1. cubic SiGe [F-43m, no. 216], primary Ge recoil, bonded to 4 Si, 144-atom cell at 0 K, kicked along [-0.08 -1 -0.75], 33° from pointing at a bonded neighbour, on a line that passes 0.6 Å from the Ge atom 3.9 Å ahead, one trajectory after a recoil of 17.2 eV: HSE06 on r2SCAN geometries (remark: not checked against measurements) potential energy over the perfect crystal's (at the trajectory's highest frame) 14.73 eV
2. silica, primary Si recoil, α-quartz structure, bonded to 4 O, 180-atom cell at 0 K, kicked about 3° off the line of one of its bonds, away from that neighbour, 66° from pointing at a bonded neighbour, 68° from the c axis, on a line that passes 1.4 Å from the Si atom 4.7 Å ahead, one trajectory after a recoil of 39.1 eV: r2SCAN meta-GGA (remark: not checked against measurements) potential energy over the perfect crystal's (at the trajectory's highest frame) 32.24 eV
3. cubic silicon [Fd-3m, no. 227], primary Si recoil, bonded to 4 Si, 144-atom cell at 0 K, kicked along [0.03 -1 0.37], 43° from pointing at a bonded neighbour, on a line that passes 1.2 Å from the Si atom 4.3 Å ahead, one trajectory after a recoil of 15.7 eV: RPBE on r2SCAN geometries (remark: not checked against measurements) potential energy over the perfect crystal's (at the trajectory's highest frame) 12.21 eV
4. cubic magnesium oxide [Fm-3m, no. 225], primary O recoil, bonded to 6 Mg, 184-atom cell at 0 K, kicked about 3° off [111], 53° from pointing at a bonded neighbour, on a line that passes 0.2 Å from the Mg atom 3.6 Å ahead, one trajectory after a recoil of 67.5 eV: PBEsol on r2SCAN geometries (remark: not checked against measurements) potential energy over the perfect crystal's (at the trajectory's highest frame) 45.05 eV